DFT results

When simple cubic Bi (space group Pm-3m) is calculated with vdW-DF, the theoretical Eg is 0.00 eV. As measured, Bi (phase not stated) has a band gap of 0.8 eV (monolayer, planar honeycomb bonded to SiC(0001), topologically nontrivial gap).